According to AM05, cubic V12FeCoNi2 in Fm-3, #202 has a density of states within about 0.4 eV of the Fermi level of 1.025 states/eV per atom and an energy of mixing from V6CoNi and V6FeNi in the Pm-3 structure of -2.325 meV/atom. According to GGA-PBEsol, orthorhombic FeCoPtNi in Pmm2, #25 has a formation energy of -0.06 eV per atom.